First-principles data

- Li4Ba3Sn8 [C2/m], 119Sn Mössbauer spectrum: r2SCAN site-averaged isomer shift δ_IS (CaSnO3 or SnO2 reference) 2.17 mm/s
- Ca3Pt2Sn7 [Cmmm, no. 65], 119Sn Mössbauer spectrum: r2SCAN site-averaged isomer shift δ_IS (CaSnO3 or SnO2 reference) 2.16 mm/s